{"compound": "amorphous 1:3:6 indium-gallium-zinc oxide", "system": "O atom (bonded to 2 Ga and 1 Zn; 2.75 Å from the defect) at interstitial H (charge +1; as a hydroxyl; nearest metals Ga at 2.4 Å, Ga at 2.5 Å, Zn at 2.8 Å, In at 3.4 Å and Zn at 3.5 Å)", "method": "r2SCAN", "remark": "such values missed their lab check; a learned potential made the glass", "quadrupole coupling C_Q of ¹⁷O [MHz]": 5.13, "field-gradient asymmetry η": 0.83}
{"compound": "a-In-Zn-O (cation ratio In:Zn = 1:2)", "system": "O atom (bonded to 2 In and 2 Zn at 2.00 to 2.22 Å) (the higher in coupling of 2 such), defect-free, quenched sample 7", "method": "r2SCAN with semicore states", "remark": "such values missed their lab check; a learned potential made the glass", "quadrupole coupling C_Q of ¹⁷O [MHz]": 2.63}
{"compound": "amorphous In-Ga-Zn oxide (In:Ga:Zn = 3:2:1)", "system": "O atom (bonded to 3 In and 1 Ga; 2.64 Å from the defect) at interstitial H (charge +1; as a hydroxyl; nearest metals Ga at 2.5 Å, In at 2.6 Å, Ga at 2.6 Å, In at 2.7 Å and In at 2.8 Å)", "method": "r2SCAN", "remark": "such values missed their lab check; a learned potential made the glass", "quadrupole coupling C_Q of ¹⁷O [MHz]": 2.59, "field-gradient asymmetry η": 0.59}
{"compound": "amorphous form of Ga2O3", "system": "O atom (bonded to 3 Ga; 2.78 Å from the defect) at an O vacancy holding two H (charge +2; as one H on metal and a hydroxyl; the missing O was bonded to 3 Ga; nearest metals Ga at 1.9 Å, Ga at 2.3 Å, Ga at 2.5 Å, Ga at 2.7 Å and Ga at 2.9 Å)", "method": "HSE06 on r2SCAN geometries", "remark": "such values missed their lab check; a learned potential made the glass", "quadrupole coupling C_Q of ¹⁷O [MHz]": 3.81}